First-principles data

Q: What does GGA-PBE give for Sb substituting for Ru in RuTe2 (space group Pa-3) (1 in 8) (remark: doubtful: it includes the strain energy of another functional's geometry)?
A: The energy of substitution is 1.88 eV.

Task: estimate the PET-OMat-S (machine-learned potential) result for Cd_{Al} in AlScO3 (space group #161) (1 in 8).
Answer: energy of substitution 6.66 eV

Task: estimate the rev-vdW-DF2 result for Cl_{Se} in MoWSeTe3 (space group #156) (1 in 4).
Answer: energy of substitution 0.57 eV

Q: What does PET-OMat-S (machine-learned potential) give for Ba_{Sr} in Pd5Sr (space group #191) (1 in 6)?
A: The energy of substitution is 0.23 eV.